First-principles data

r²SCAN+rVV10 gives the reaction In-O + HBr → In-Br + H-O of one molecule with one In-O bond in glassy In$_2$O$_3$ (at one 2.07 Å bond picked for a low transition state and for a low product, with the attacked In bonded to 5 O, and the leaving O to 3 In at angles of 93° and 115° to the bond, before the molecule comes) (remark: a learned potential made the glass) a q$_{Bader}$(attacked In) of 1.88 e and a leaving O Bader charge of -1.25 e.
PBEsol + Landauer transport gives Si at the Σ11 (332)[1-10] STGB of Al (fcc) (on Al sites, solute coverage 2.67 atoms/nm²) (remark: the same calculation in r2SCAN missed its lab check on pure metals' clean boundaries; may not be converged) a Δγ$_{GB}$ (specific resistance change from the clean GB) of -0.012 fΩ m², a RA product of 0.299 fΩ m², an electron reflection coefficient R (mean) of 30.4 % and a Landauer–Büttiker conductance per unit area of 1.019 ×10¹⁵ S/m².
RPBE//rev-vdW-DF2 gives the surface step Co(CO)$_3$(NO)(ads) → Co(CO)$_3$(ads) + NO(ads) on Al/Co-terminated CoAl(110) with a preadsorbed CO coverage of 4.4 nm⁻² (simulation cell of 0.91 nm² in the surface plane) (remark: the saddle has no imaginary mode on a rigid slab; the clean surface's value is doubtful) a ΔΔE_TS (covered − clean, each vs. gas phase) of 0.93 eV.
B3LYP-D4/C-PCM predicts that the second intermediate in the aqueous cleavage of the Ge-Ge bond of GeH2(OH)-GeH3 (a cluster model of germanium) by OH⁻ with N(CH3)4⁺ (3 further explicit waters, etchant at 1 mol/L, its parts already together, associative path; at this point: with the bond broken and a new group on the center) has a length of the Ge–Ge bond to the leaving group of 4.350 Å.
transition-state theory with Eckart tunneling on ωB97M-V//ωB97X-D3(BJ) gives the gas-phase reaction of MeCpPtMe3 with TiCl$_4$ to give MeCpPtMe2Cl and Ti(CH$_3$)Cl$_3$ (remark: not checked against measurements) a base-10 logarithm of the limiting high-pressure rate constant k$_∞$ in cm³ molecule⁻¹ s⁻¹ at 100 °C of -38.1, a base-10 logarithm of the limiting high-pressure rate constant k$_∞$ in cm³ molecule⁻¹ s⁻¹ at 200 °C of -33.4, a base-10 logarithm of the limiting high-pressure rate constant k$_∞$ in cm³ molecule⁻¹ s⁻¹ at 300 °C of -30.3 and a base-10 logarithm of the limiting high-pressure rate constant k$_∞$ in cm³ molecule⁻¹ s⁻¹ at 400 °C of -28.1.
PBEsol at r²SCAN's lattice gives Nb replacing Zr next to a H interstitial (Nb$_\text{Zr}$–H$_\text{i}$) in monoclinic zirconium(IV) oxide in P2$_1$/c, #14 (charge +1, C1 symmetry, local vibrational mode: the highest of 2, mainly a stretch of O-H) a harmonic wavenumber of 3255 1/cm.
optB88-vdW//rev-vdW-DF2 predicts that NO adsorbed on Ir(111) precovered with 1.9 (Cp) per nm² (1.61 nm² cell) (remark: the same calculation in rev-vdW-DF2 missed its lab check on clean surfaces; the layer has a lower arrangement that the search missed) has an adsorption energy, with more negative values meaning stronger binding of -2.22 eV.
r²SCAN on HSE06 geometries predicts that C on Al's site next to Zn on Al's site in alpha-Al2O3 in R-3c (charge +1, spin 1/2, about C1 symmetry, nucleus: C with 3 O at 1.28 to 1.30 Å, part of the defect, 2.83 Å from the atom with the most spin) has a N↑ − N↓ in the atom's Voronoi cell of 0.000 electrons.
rev-vdW-DF2 predicts that the band of the Al-N stretch of NH2 bonded to Al (mixed with the motion of the slab's own bonds; 5 modes per cell) at the reacting site before the step N-H* + N-Hf(NH2)3* → (N)2Hf(NH2)2* + NH3 (earlier: HfCl4 binds at N-H and loses Cl as HCl, then NH3 replaces the grafted group's Cl with NH2, releasing HCl (three times)) on AlN(10-10), with one NH2 on each top Al and one H on each top N (0.9 nm² cell) has a mean length of the bonds involved in the stretch of 1.839 Å.
harmonic transition-state theory on r²SCAN+rVV10//rev-vdW-DF2 predicts that the surface reaction CH$_3$C(CH$_3$)NCCH$_3$* → CH$_3$C(CH$_2$)NCCH$_3$* + H* over θ-CuAl$_2$(101) (Al/Cu termination) (remark: the same calculation in rev-vdW-DF2 missed its lab check on barriers) has a log10 of the forward rate coefficient in s⁻¹ at 200 °C of 5.7, a log10 of the forward rate coefficient in s⁻¹ at 300 °C of 6.9, a log10 of the forward rate coefficient in s⁻¹ at 400 °C of 7.8 and a log10 k$_b$ (s⁻¹ per site, unit coverages) at 300 °C of 4.7.
LDA on r²SCAN+rVV10 geometries gives an MFM capacitor at V = 0 (film: Pca21 ZrO$_2$ (111), both electrodes: Ru (0001)) (6 cation planes thick, hcp Ru strained to fit the film, abrupt single-domain model, polarization counted from cubic fluorite, with 1/2 N added for each outermost cation at its top interface) (remark: not checked against measurements) a shift in the average of the top and bottom electron barriers on switching the polarization from down to up of -0.02 eV and an excess energy of the P↑ state over the P↓ state of -0.46 J/m².
HSE06 on r²SCAN+rVV10 geometries predicts that an isolated slab with 2 metal-atom layers built from bulk ferroelectric Pca21 Hf$_{0.5}$Zr$_{0.5}$O$_2$ in the (111) orientation (polar axis along c, alternating Hf and Zr planes, 4 H$_2$O adsorbed on each surface and 1 H⁺ transferred from the positive to the negative surface per 45 Å² cell) (remark: not checked against measurements; some molecules are loosely bound and turn easily; sensitive to the arrangement of H; the k-mesh can miss a band edge) has an E$_{ea}$ (positively polarised face) of 1.40 eV.
LC-ωPBE-D3(BJ)/SMD//B3LYP-D4 predicts that the splitting of the Si–Br bond in Si(SiH$_3$)$_3$–Br (a cluster mimicking Si after halogen-based etching) on reaction with HF under aqueous conditions (4 additional explicit H₂O, etchant at 1 mol L⁻¹, associative reaction path) (remark: this method missed its lab check) has a ΔG$_{RC}$ relative to isolated reactants (T = 25 °C) of 32.6 kJ/mol, a relative Gibbs energy of the intermediate adduct (25 °C, separated reactants taken as zero) of 3.0 kJ/mol and a Gibbs free energy of the product complex relative to the separated reactants at 25 °C of -17.5 kJ/mol.
DFT-r2SCAN gives a Zn atom (bonded to 4 O; 2.33 Å from the defect) at interstitial H (charge -1; as a hydroxyl; nearest metals Zn at 2.3 Å, Zn at 2.4 Å, Zn at 2.5 Å, Ga at 2.5 Å and Zn at 2.7 Å) in amorphous Ga-Zn oxide (Ga:Zn = 1:5) (remark: such values missed their lab check; a learned potential made the glass; metals trap two of the electrons, and in HSE06 such forms are almost never as stable as charge +1; includes a lasting rearrangement of the glass) a ⁶⁷Zn quadrupole coupling C_Q (eQV_zz/h) of 15.4 MHz and an electric-field-gradient (EFG) asymmetry η of 0.47.
r²SCAN+rVV10 gives Sc replacing Sb (Sc$_\text{Sb}$) in BiSbTe$_3$ in P2/m, #10 (ordered alloy) a scandium Bader net charge at a total defect charge of 0 of 1.68 e.
DFT (LDA) predicts that perovskite-type SrZrO$_3$ in which tantalum replaces 1 of the zirconium atoms and nitrogen replaces 1 of the oxygen atoms in 8 formula units (stress-free P1 cell, most stable ordering found, pseudocubic frame with a ≤ b ≤ c) (remark: not checked against measurements; the cell is polar, so this may be a frozen ferroelectric's response; includes local shifts around the defects) has an ionic polarization calculated from formal charges of 3.4 μC/cm².